According to MS2, a two-dimensional (2D) nanosheet of Mo1 Pt1 Se4 has a work function of 4.85 eV.

At the rSCAN level, a two-dimensional (2D) nanosheet of Nb1 S1 Se1 (remark: doubtful) shows a work function of 6.04 eV.

At the LDA level, a sheet of GeSb2Se4 (+2% uniaxial strain in its plane, at right angles to a shortest lattice vector) (remark: doubtful) shows a work function of 4.94 eV.

According to PBEsol, a sheet of As (-1% biaxial strain in its plane) (remark: doubtful) has a work function of 3.93 eV.